First-principles data

LDA gives In3P2As (Imm2) (remark: doubtful: the gap is so narrow that the bands may be inverted) an electron effective mass m* of 0.02 m₀.